Task: estimate the HSE06-D3//r2SCAN+rVV10 result for HNMe2 adsorbed on bare monoclinic HfO2(-111) (coverage 0.76 per nm², intact).
Answer: adsorption energy (negative if bound) -1.67 eV

Task: estimate the RPBE//rev-vdW-DF2 result for (110)-oriented IrAl with Al(CH$_{3}$CH(CH$_{2}$)CH$_{3}$)2Cl adsorbed on its Al/Ir-terminated surface (remark: the same calculation in rev-vdW-DF2 missed its lab check; an adsorbate has partly split).
Answer: adsorption energy (negative if bound) -0.22 eV and formation energy (against Al(s), CH4(g), HCl(g) and H2(g)) 5.03 eV